First-principles data

compound	system	method	remark	¹¹⁵In NMR quadrupolar coupling parameter C_Q [MHz]	electric field gradient asymmetry parameter
low-density amorphous InGaZnO4 (4.75 g/cm³)	In atom (bonded to 4 O; 3.59 Å from the defect) at an O vacancy holding one H (charge +1; as H on metal; the missing O was bonded to 2 In and 1 Ga; nearest metals Ga at 1.7 Å, In at 2.1 Å, Zn at 3.3 Å, In at 3.4 Å and In at 3.6 Å)	r2SCAN	such values missed their lab check, which had only other elements; a learned potential made the glass; includes a lasting rearrangement of the glass	-196	0.87